{"compound": "reaction Mo(CH2CHCH2)Cp(CO)2* + O* → Mo(CH2CHCH)Cp(CO)2* + OH* on Mo(110) precovered with 9.1 O per nm²", "system": "supercell area of 1.75 nm²", "method": "optB88-vdW//rev-vdW-DF2", "remark": "the same calculation in rev-vdW-DF2 missed its lab check on clean surfaces' barriers; the layer rearranges into a higher form than its reference, and a lower one may exist; the clean surface's cell may differ in width; it binds differently on the clean surface", "transition-state energy relative to that on the clean surface, both referenced to the gas phase [eV]": 2.33}